We ran HSE06 on Sc substituting for Zr in Zr2AuGe2 (space group P4/mbm) (1 in 12) and found that its substitution energy is -0.42 eV. When a Ca substitutional on Li (CaLi) (9-fold site) in monoclinic lithium monophosphide (space group P2<sub>1</sub>/c) (1 out of 32) is calculated with HSE06, the substitution energy is 0.60 eV. When a Ga substitutional on In (GaIn) (site 1 of 3) in tetragonal Y<sub>2</sub>PdIn<sub>8</sub> (space group P4/mmm) (1 out of 24) is calculated with PET-OMat-S (machine-learned potential), the substitution energy is -0.02 eV. We ran LDA on an Ag substitutional on Rh (Ag<sub>Rh</sub>) in tetragonal V<sub>3</sub>RhAu (space group I4mm) (1 out of 5) (remark: doubtful: it includes the strain energy of another functional's geometry) and found that its substitution energy is 1.11 eV. When a Cd substitutional on Zn (CdZn) (14-fold site) in monoclinic LaPd<sub>4</sub>Zn<sub>8</sub> (space group C2/m) (1 out of 16) is calculated with r2SCAN+rVV10, the substitution energy is 0.11 eV. When an Al substitutional on Si (AlSi) in monoclinic Ba<sub>3</sub>Ga<sub>2</sub>Si<sub>2</sub> (space group C2/m) (1 out of 10) is calculated with HSE06 (remark: doubtful: it includes the strain energy of another functional's geometry), the substitution energy is 0.64 eV. When a Be substitutional on Al (BeAl) (site 2 of 3) in rhombohedral Ga<sub>2</sub>Al<sub>3</sub>PAs<sub>4</sub> (space group R3m) (1 out of 21) is calculated with r²SCAN, the substitution energy is 1.46 eV. We ran r2SCAN+SOC on an As substitutional on Si (AsSi) in tetragonal WSi (space group P4/nmm) (1 out of 16) and found that its substitution energy is 0.82 eV. We ran SCAN+rVV10 on a Sn substitutional on Pd (SnPd) (site 1 of 2) in D022 NbPd<sub>3</sub> (space group I4/mmm) (1 out of 27) (remark: doubtful: it includes the strain energy of another functional's geometry) and found that its substitution energy is 0.21 eV. We ran HSE06 on Ni substituting for Cu in IrCuIn4 (space group Fmmm) (1 in 4) and found that its substitution energy is -0.33 eV. When Cd substituting for Li in Rb2LiAs (space group Cmcm) (1 in 8) is calculated with PBEsol (remark: doubtful), the substitution energy is 0.68 eV. We ran optPBE-vdW on an O substitutional on N (ON) (site 2 of 2) in trigonal ditantalum nitride (space group P-31m) (1 out of 9) (remark: doubtful: it includes the strain energy of another functional's geometry) and found that its substitution energy is -0.45 eV. When S substituting for Br (site 2 of 2) in RbK2SbBr6 (space group R3) (1 in 18) is calculated with PET-OMat-S (machine-learned potential), the substitution energy is 2.23 eV. We ran r2SCAN+SOC on In substituting for Ga in AgGaTe2 (space group I-42d) (1 in 8) (remark: doubtful: it includes the strain energy of another functional's geometry) and found that its substitution energy is -0.10 eV. We ran r²SCAN on a S substitutional on C (SC) (next to 4 Si) in trigonal GeSi<sub>5</sub>C<sub>2</sub> (space group P3m1) (1 out of 8) (remark: doubtful: the cell, or its vacuum, may be too small for this result) and found that its substitution energy is -0.75 eV. We ran OFR2 on an Al substitutional on Ga (AlGa) (site 2 of 8) in trigonal Ga<sub>8</sub>P<sub>5</sub>As<sub>3</sub> (space group P3m1) (1 out of 24) (remark: doubtful: it includes the strain energy of another functional's geometry) and found that its substitution energy is -0.40 eV.